Formula & Space group & Functional & Result \\
\hline
Sc$_{6}$As$_{5}$Se & C2/m & r²SCAN & bulk elastic modulus 92 GPa \\
Sr$_{3}$Zn$_{2}$Bi$_{4}$ & C2/m & r2SCAN+rVV10 & E$_{f}$ -0.70 eV per atom \\